Compound  Symmetry  System  Theory  Ionization potential [eV]
PdSnSe4  P2/m  sheet, 3 layers  r²SCAN+rVV10  5.61